Ni2Pd [Immm]
functional: r²SCAN
remark: 69% if the elements aren't told apart
proportion of the equilibrium particle surface occupied by the dominant facet type: 36 %

DySnSbO₆ [P312]
functional: HSE06
remark: 4f levels left out
computed smallest direct band-gap energy Eg,dir: 5.02 eV
computed Eg^SOC: 4.88 eV

VGe2 [P6222], (11-21) surface
functional: r²SCAN
specific surface energy: 1.22 J/m2

YAgTeS(001) surface [P2₁]
functional: RPBE
E_ads(H) from RPBE: 1.14 eV